First-principles data

orthorhombic MnNiGe (space group Pnma) | r²SCAN | maximum magnetic moment on an individual atom 3.53 μB | μ_0M 0.98 T | magnitude of the spin polarization at the Fermi level 3 % | energy change from FM to the most stable non-FM ordering 6 meV per magnetic atom
silver lead fluoride (AgPbF6) (space group P-1) | r2SCANh | maximum magnetic moment on an individual atom 0.64 μB | μ_0M 0.00 T | energy change from FM to the most stable non-FM ordering -3 meV per magnetic atom
β-copper hypophosphite | r2SCAN+rVV10 (remark: the magnetic order is undecided) | maximum magnetic moment on an individual atom 0.72 μB | μ_0M 0.00 T | energy change from FM to the most stable non-FM ordering 0.0 meV per magnetic atom
intermetallic MnFe2Al3 (space group Pmmm) | r²SCAN | maximum magnetic moment on an individual atom 3.02 μB | μ_0M 0.00 T | magnitude of the spin polarization at the Fermi level 0.00 %